LDA gives ordered Sn0.5Ge1.5C [P3m1, No. 156] ((0001) biaxial strain, ε = +1.6%) a density of states within about 0.2 eV of the Fermi level of 0.113 states/eV per atom.
N12-SX predicts that Sb4Se3 [Pnma] (at 0.5 GPa) has a calculated band gap of 1.71 eV.
SevenNet-l3i5 (machine-learned potential) predicts that Mo2Al3 [C2/m] (remark: doubtful: it relaxed to a cell whose proportions differ from the given one's by over 8%) has a formation energy of -0.25 eV/atom.
HSE06+BSE predicts that rock-salt AgCl (under uniaxial strain of +1.6% in the [111] direction) has a binding energy of the lowest direct exciton of 0.497 eV. Experiment gives unstrained AgCl (Fm-3m) an exciton binding energy of 30 meV.